ScIn (P4/mmm) by r2SCAN => E_f -0.6 eV atom⁻¹
K2SnO2 (P212121) by HSE06 => E_f -1.4 eV atom⁻¹
V6RhSi (Pm-3) by r2SCAN => E_f -0.4 eV atom⁻¹
K2Ni3Te4 (Fmmm) by PBE => E_f -0.4 eV atom⁻¹